Calculated properties

[HSE06 on r2SCAN geometries] amorphous InGaZnO4 (cooled at 270 K/ps), O atom (neighbours Ga at 1.96 Å (which has 4 O), Zn at 2.04 Å (4 O), Zn at 2.05 Å (4 O), In at 2.12 Å (5 O); 2.32 Å from the defect) at an O vacancy (charge +2; the missing O was bonded to 2 In and 1 Zn; nearest metals Zn at 2.0 Å, In at 2.5 Å, In at 2.6 Å, Zn at 2.8 Å and Zn at 3.0 Å) (remark: such values missed their lab check; a learned potential made the glass; includes a lasting rearrangement of the glass): ¹⁷O quadrupole coupling constant (C_Q) = -2.24 MHz, asymmetry parameter η of the electric field gradient tensor = 0.48